First-principles data

F-43m GaN(100) on Fd-3m Si(111), fit 4 | r2SCAN+rVV10 | work of separation: 4.04 J/m² | shortest distance across: 1.70 Å | interface dipole: 2.36 eV